Simulation summary

DFT (PBEsol) run on Zr₂CSn (#166) finished: E_f = -0.84 eV atom⁻¹
r2SCAN meta-GGA run on ScBiS₃ (#11) finished: E_f = -1.31 eV atom⁻¹
SCAN run on ordered Sn₀.₂₅Ge₀.₇₅ (#8) (remark: doubtful: it includes the strain energy of another functional's geometry) finished: E_f = 0.04 eV atom⁻¹
TPSS run on TaMo₂Si₆ (#21) (remark: doubtful: it includes the strain energy of another functional's geometry) finished: E_f = -0.53 eV atom⁻¹
rev-vdW-DF2 run on Ru₃CdSiGe (#139) (remark: doubtful: it includes the strain energy of another functional's geometry) finished: E_f = -0.11 eV atom⁻¹
WC run on MgCdRh2N2 (P4/mmm) finished: E_f = -0.13 eV atom⁻¹
DFT (PBEsol) run on MgRuGa (Pmmm) finished: E_f = -0.19 eV atom⁻¹
SevenNet-0 (machine-learned potential) run on SrCa4Mg (P4/mmm) finished: E_f = -0.01 eV atom⁻¹